With r2SCAN + SOC, we obtain for HfMn2Al5 [I4/mmm] an orbital magnetic moment of manganese with spins along c of 0.023 μB and an orbital contribution to the Mn magnetic moment with spins oriented along the a axis of 0.026 μB. With r2SCAN + SOC, we obtain for electrons in W2MoTe4Se2 [P3m1] (remark: The undoped crystal's own electrons and holes change the coefficient by 10 μV/K or more up to 10¹⁸ per cm³ at 300 K, up to 10¹⁹ at 600 K and up to 10²⁰ at 900 K, and the second set's often at heavier doping and lower temperature too. Those values hang on the gap, and on giving electrons and holes the same relaxation time. r2SCAN usually makes a gap too narrow. HSE06 gives these bands a gap of 0.38 eV) a maximum power factor divided by relaxation time at room temperature of 5.0 ×10¹⁰ W/(m K² s), a maximum power factor divided by relaxation time at 600 K of 9.2 ×10¹⁰ W/(m K² s) and a maximum power factor divided by relaxation time at 900 K of 14 ×10¹⁰ W/(m K² s).